{"compound": "aqueous cleavage of the Si-N bond of Si(NH2)3-NHSiH3 (a cluster model of silicon nitride) by water (helped by acetic acid)", "system": "3 additional explicit H₂O, etchant at 1 mol L⁻¹, associative reaction path", "method": "LC-ωPBE-D3(BJ)/SMD//B3LYP-D4", "remark": "this method missed its lab check; the change with temperature is unreliable; ωB97M-V's Si-N barriers are far below those from measured etch rates", "lg(k/s⁻¹) per bond from Eyring theory at 80 °C and c(etchant) = 1 mol/L": 8.3}
{"compound": "gas-phase reaction SiMe2(OMe)2 + H2O → SiMe(OH)(OMe)2 + CH4", "method": "r²SCAN-D4//PBE0-D3(BJ)", "remark": "not checked against measurements; the barrier from the reactants' complex may be much higher", "single-step enthalpy of the transition state relative to separated reactants at 298 K [kJ/mol]": 153.7}
{"compound": "Ni(C2H4)(CO)2⁺ → C2H4⁺ + Ni(CO)2 (gas phase)", "method": "ωB97M-V//ωB97X-D3(BJ)", "remark": "not checked against measurements; the double hybrid and the other functionals disagree", "ΔE of dissociation at 0 K [eV]": 4.24}
{"compound": "cassiterite (SnO2)", "system": "Mg incorporated on the Sn sublattice, charge -1, spin 1/2, about Cs symmetry, nucleus: Sn with 6 O at 2.01 to 2.08 Å, 4.66 Å from the atom with the most spin", "method": "DD-PBE0 on HSE06 geometries", "remark": "the isotropic part lacks core polarization", "isotropic ¹¹⁹Sn hyperfine coupling constant A_iso [MHz]": 17.2, "anisotropic ¹¹⁹Sn hyperfine coupling constant b (A∥ = a + 2b) [MHz]": 0.34}
{"compound": "aqueous [SiO2(C2H5O2)(OH)]²⁻ ion", "system": "tetrahedral, singlet, ligand bound by 1 alcohol O, protonated at alcohol O; ligand, in any protonation state: ethylene glycol", "method": "B3LYP-D4/C-PCM with no outer waters", "bond distance d(O–H) for the H with the most positive atomic charge [Å]": 0.967, "zero-point energy (ZPE) [kJ/mol]": 251.0, "silicon coordination number (CN)": 4}
{"compound": "the reaction SiH2F* → SiH2* + F* on Si-terminated Mo5Si3(110)", "method": "rev-vdW-DF2", "remark": "not checked against measurements", "reaction energy for separately adsorbed reactants and products [eV]": 0.58}
{"compound": "SiCl3_ad → SiCl2_ad + Cl_ad on IrSi (011) (Si-terminated, axes b < a < c)", "method": "RPBE//rev-vdW-DF2", "remark": "not checked against measurements", "reaction energy for separately adsorbed reactants and products [eV]": -0.75}
{"compound": "β-Si3N4(0001) with 6.0 OH and 6.0 NH per nm², carrying the product of Mo(CO)6 → Mo(CO)5* + CO", "system": "reaction Mo(CO)5* + H2 → Mo(CO)4(H2)* + CO, 1.50 nm² cell, gas at 10 Pa", "method": "transition-state theory on optB88-vdW//r²SCAN+rVV10", "remark": "not checked against measurements; the ligand could probably leave far faster unaided; the slab has a lower form", "log10 of the net turnover frequency in s⁻¹ at 150 °C, neglecting competing reactions": -7.5, "log10 of the net turnover frequency in s⁻¹ at 250 °C, neglecting competing reactions": -4.9, "log10 of the net turnover frequency in s⁻¹ at 350 °C, neglecting competing reactions": -3.1, "log10 of the net turnover frequency in s⁻¹ at 450 °C, neglecting competing reactions": -1.8}
{"compound": "intermediate of the GeF3-SiH3 + HF reaction (SiGe cluster model, Ge–Si cleavage, in water)", "system": "3 further explicit waters, etchant at 1 mol/L, associative path; at this point: adduct", "method": "B3LYP-D4/C-PCM", "distance between the central Ge and the leaving Si [Å]": 2.396}
{"compound": "Al0.67Sc0.33N (wurtzite), Ca content 2.08% and Ti content 2.08% of cation sites", "system": "zero external stress, random alloy modelled by one Al30Sc16TiCaN48 SQS", "method": "r2SCAN", "remark": "not checked against measurements", "lattice constant a [Å]": 3.285, "c lattice parameter [Å]": 5.013}
{"compound": "monoclinic HfO2", "space_group": "P21/c", "system": "O vacancy, O site surrounded by 3 Hf atoms averaging 2.08 Å away, m_tot(q = +2) = 0 μB, m_tot(q = +1) = 1 μB", "method": "HSE06 + one-dimensional multiphonon theory", "remark": "other routes probably dominate; such values missed their lab check badly, and real capture can be far faster", "electron trapping cross-section at 300 K, direct multiphonon mechanism, trap charge +2 before capture [cm²]": 4.1e-16, "electron trapping cross-section at 150 K, direct multiphonon mechanism, trap charge +2 before capture [cm²]": 2.7e-16, "electron trapping cross-section at 450 K, direct multiphonon mechanism, trap charge +2 before capture [cm²]": 6.4e-16, "direct multiphonon electron capture coefficient at 300 K for the defect in charge state +2 [cm³/s]": 3.9e-09, "local Arrhenius activation energy of the electron-capture cross-section σn at about 300 K, trap charge +2 before capture [eV]": 0.03}
{"compound": "Al", "space_group": "Fm-3m", "system": "cleavage through a sheet of Mg on Al sites in the (111) plane, 3.63 Mg per nm² or 1 per 4 primitive cells of the plane, neutral cell, cut between atomic planes 2.30 Å apart, with Mg in the crystal before cleaving", "method": "r2SCAN", "net Bader charge of magnesium [e]": 1.50, "shortest Mg-Al interatomic distance [Å]": 2.82, "length increase ΔL perpendicular to the sheet [Å]": 0.11}
{"compound": "polar orthorhombic (Pca21) Hf0.5Zr0.5O2 with Ga on 3.12% of the cation sites and Ta on 3.12% of the cation sites", "system": "zero external stress, random alloy modelled by one Hf15Zr15GaTaO64 SQS", "method": "r²SCAN+rVV10", "volumetric mass density [g/cc]": 8.280, "effective infrared-active mode frequency [cm^-1]": 306}
{"compound": "MeCpH adsorbed on Rh(111)", "system": "MeCpH: 1-methylcyclopentadiene", "method": "rev-vdW-DF2", "remark": "this method missed its lab check on binding energies", "harmonic ΔG_ads at 200 °C, 10 Pa [eV]": -0.97, "harmonic ΔG_ads at 300 °C, 10 Pa [eV]": -0.68, "harmonic ΔG_ads at 400 °C, 10 Pa [eV]": -0.39}
{"compound": "CoCl2(a) + H(a) → CoCl(a) + HCl(a) on CoSi2(111) (Si-terminated)", "method": "harmonic transition-state theory on rev-vdW-DF2", "remark": "this method missed its lab check on barriers; the saddle is only one stage's, and another may be higher; DFT didn't follow the whole path", "common logarithm of the rate constant of the forward reaction in s⁻¹ per site, at 200 °C and unit coverages": 2.2, "common logarithm of the rate constant of the forward reaction in s⁻¹ per site, at 300 °C and unit coverages": 4.3, "common logarithm of the rate constant of the forward reaction in s⁻¹ per site, at 400 °C and unit coverages": 5.7, "log10 of the backward rate constant in site⁻¹ s⁻¹ at 300 °C and unit coverages": 11.7}
{"compound": "gas-phase ion-pair formation e⁻ + Ir(Me-amd)(C2H4) → Ir(C2H4)⁺ + Me-amd⁻ + e⁻", "system": "Me-amd: N,N'-dimethylacetamidinato", "method": "ωB97M-V//ωB97X-D3(BJ)", "remark": "not checked against measurements", "Eth (thermochemical, 0 K) [eV]": 9.35}
{"compound": "InGaZnO4 in a low-density amorphous state at 5.53 g/cm³", "system": "Ga atom (bonded to 4 O; 2.65 Å from the defect) at interstitial H (charge -1; as H on metal; nearest metals Zn at 1.8 Å, In at 1.9 Å, Ga at 2.6 Å, Zn at 2.7 Å and Ga at 3.4 Å)", "method": "r2SCAN", "remark": "not checked against measurements; a learned potential made the glass; usually not the lowest form at this charge; without the cell's charged background, about 0.2 eV higher per unit of positive charge; with the core hole its sign may differ", "initial-state ΔBE(Ga 1s) vs. the Ga mean in the defect-free film [eV]": 0.24, "Ga 1s binding energy shift without final-state effects, relative to the same atom in the absence of the defect [eV]": 0.16}
{"compound": "gas-phase reaction SiCl3(CH2CH2CH3) + Si(O)(OSiH3)3 → SiCl3(CH2CHCH3) + Si(OH)(OSiH3)3", "system": "second reactant: a molecular model of a non-bridging oxygen, which is an Si-O radical; surface modeled: silica", "method": "ωB97X-D3(BJ)", "d(C-H) for the reacting bond of reactant 1 [Å]": 1.10, "Mayer bond order of the reacting C-H bond in the first reactant": 0.95, "Hirshfeld atomic charge of the carbon at the reaction centre in the first reactant [e]": -0.07}
{"compound": "initially bare Ir(111), after adsorbing 5.2 F per nm²", "system": "reaction F(g) → F(surface), 0.76 nm² cell", "method": "RPBE//r²SCAN+rVV10", "remark": "r2SCAN+rVV10 missed its lab check", "mean ΔE_rxn from zero up to this coverage [eV]": -3.10}
{"compound": "tetragonal MoSi2", "space_group": "I4/mmm", "system": "Cl at an interstitial site", "method": "r2SCAN", "relaxation volume V_rel calculated with a supercell of 225 lattice sites [Å^3]": 26.1, "nearest defect atom–Mo distance [Å]": 2.18, "Q_Bader(Cl), defect atom [e]": -1.18}
{"compound": "amorphous In-Ga-Zn oxide (In:Ga:Zn = 1:3:2)", "system": "In atom (with a share of the trapped electrons; neighbours O at 2.08, 2.15, 2.25 and 2.36 Å; nearest metal In at 2.91 Å; 1.89 Å from the defect) at an O vacancy (charge 0; the missing O was bonded to 2 In, 1 Ga and 1 Zn; nearest metals In at 1.8 Å, In at 1.9 Å, Ga at 2.2 Å, Zn at 2.5 Å and Ga at 3.6 Å)", "method": "r2SCAN", "remark": "a learned potential made the glass", "s-electron gain inside the atomic sphere vs. the same atom with no defect": 0.07}
{"compound": "single-layer BN stacked on polar single-layer CuBiP2Se6", "system": "√7×√7 on 1×1 cells, rotated by 19°, the polar layer strained to fit, as the polar layer's dipole switches from away from BN to toward it", "method": "HSE06 on r²SCAN+rVV10 geometries", "remark": "not checked against measurements", "shift in VB offset, BN VB top minus polar-layer VB top [eV]": -0.280, "change in conduction band offset (BN CBM minus polar-layer CBM) [eV]": -0.384, "variation of the average electric potential at the BN atomic positions, measured from the corresponding polar-layer average [V]": 0.294}
{"compound": "V_O + N near the interface of a-Al2O3 on a-InGaZn4O7", "system": "z = 0.1 Å into amorphous Al2O3, with z = 0 at interface 1", "method": "HSE06", "remark": "one site in one model; the glass itself may hold the carrier; this method missed its lab check", "(+1/-1) charge transition level above the VBM of amorphous InGaZn4O7 [eV]": 1.61}
{"compound": "SiF4 adsorbed on Si0.5Ge0.5(100)-(2×1), with one Cl on each dimer atom", "system": "coverage 0.82 per nm², intact", "method": "ωB97M-V//r²SCAN+rVV10", "remark": "not checked against measurements; one random arrangement of the alloy", "ΔE_ads (negative means binding) [eV]": -0.18}
{"compound": "CH3C(CH2)OH/NiSi(111) with mixed Ni/Si termination", "method": "detailed balance with unit sticking on rev-vdW-DF2", "remark": "this method missed its lab check on binding energies", "log10(kd/s⁻¹) for desorption at 200 °C": 0.5, "log10(kd/s⁻¹) for desorption at 300 °C": 3.7, "log10(kd/s⁻¹) for desorption at 400 °C": 5.8}
{"compound": "NbAs", "space_group": "I41md", "system": "free-standing 0.59 nm thick (001) film, 4 atomic layers, unlike faces with the top one Nb-terminated, with 8.3 N atoms/nm² adsorbed in an ordered layer on the top face, 300 K, current along the less conductive in-plane <100> axis", "method": "r2SCAN", "remark": "not checked against measurements; for the clean film: magnetic here, unlike the bulk, perhaps spuriously", "ballistic conductance relative to the clean film along the same crystal direction": 2.20}
{"compound": "gas-phase dissociative ionization e⁻ + BH3(thf) → BH2(thf)⁺ + H + 2 e⁻", "system": "thf: tetrahydrofuran", "method": "ωB97M-V//ωB97X-D3(BJ)", "remark": "not checked against measurements", "Eth (thermochemical, 0 K) [eV]": 8.94}
{"compound": "polar orthorhombic (Pca21) HfO2 with La on 6.25% of the cation sites and compensating vacancies on 1.56% of the O sites", "system": "stress-free, one quasi-random Hf30La2O63 cell", "method": "HSE06", "tr(ε^S)/3 (static, relative)": 22.0, "ε11^S (static, a = long axis)": 19.6, "clamped static relative permittivity along b": 23.0, "polar-axis (c) static dielectric constant, strain-clamped": 23.3}
{"compound": "O interstitial in amorphous In-Zn-O (In:Zn = 1:1)", "system": "charge 0, as a peroxide ion, with O bonded to Zn at 2.04 Å, In at 2.19 Å, In at 2.21 Å, and O bonded to Zn at 2.16 Å, In at 2.23 Å", "method": "r2SCAN", "remark": "a learned potential made the glass", "O–O bond length [Å]": 1.471, "highest harmonic LVM wavenumber of the defect in a rigid host [cm^-1]": 903, "mean Bader atomic charge QB of the specified O atoms [e]": -0.71}
{"compound": "the fifth transition state in the aqueous cleavage of the Si-O bond of SiF3-OSiH3 (a cluster model of SiO2) by water (helped by F⁻)", "system": "3 further explicit waters, etchant at 1 mol/L, associative path; at this point: 3 H transfers", "method": "B3LYP-D4/C-PCM", "distance between the central Si and the leaving O [Å]": 1.851, "imag. freq. (abs. value) [cm^-1]": 498}
{"compound": "Mg-doped, O-deficient tetragonal HfO2 (P42/nmc) with Mg on 3.12% of cation sites and compensating vacancies on 1.56% of O sites", "system": "Hf31MgO63 SQS supercell, one configuration, matched to the polar phase's (111) plane at -2% biaxial strain, own lowest-energy orientation", "method": "r²SCAN+rVV10", "remark": "the tetragonal cell is distorted, and is tetragonal only on average", "mean Born dynamical charge of Mg [e]": 2.23, "mean Born dynamical charge of Hf [e]": 5.19, "mean Born dynamical charge of O [e]": -2.59}
{"compound": "wet-etch reaction in which aqueous HF2⁻ breaks the Si-Si bond of silicon modeled as a Si(OH)3-SiH2OH cluster", "system": "3 additional explicit H₂O, etchant at 1 mol L⁻¹, associative reaction path", "method": "ωB97M-V/SMD//B3LYP-D4", "remark": "this method missed its lab check; the change with temperature is unreliable", "Gibbs free energy barrier at 80 °C (largest rise from the reactants or any preceding minimum) [kJ/mol]": 72.9, "lg(k/s⁻¹) per bond from Eyring theory at 80 °C and c(etchant) = 1 mol/L": 2.1}